Calculated properties

With learned potential, on a structure that it relaxed and DFT didn't, we obtain for the tetragonal YZrGa(001) surface (I4/mmm) a CO adsorption energy from a machine learning potential (structure relaxed with that potential, not DFT) of -1.10 eV.
With r2SCAN+rVV10, we obtain for cubic ordered Mg0.25Cd0.75Te (P-43m) a theoretical E_g^dir of 1.63 eV.
With r2SCAN+rVV10, we obtain for monoclinic Ag2TeBr6 (P21/c) (elements: metals) a minimum anti-site pair energy of 1.25 eV.
Calculations on monoclinic Rb3ReN3 (P21/c) with DFT-r2SCAN yield a theoretical VBM–CBM gap of 1.86 eV.
Calculations on a neutral oxygen vacancy defect in tetragonal Sr2RhO4 (I41/acd) (O-rich) with DFT-r2SCAN yield a formation enthalpy of 2.77 eV.
Calculations on hexagonal LaPt4Ga6 (P-6m2) with DFT-r2SCAN yield a shear modulus G of 43 GPa and a Young's modulus E of 117 GPa.
With DFT-r2SCAN, we obtain for orthorhombic Ru2Ge3 (Pbcn) a bulk modulus B of 185 GPa.
With r2SCAN+rVV10, we obtain for orthorhombic ordered Ga0.5Al0.5Cl2 (Pnna) a shear modulus G of 7 GPa and a Young's modulus E of 19 GPa.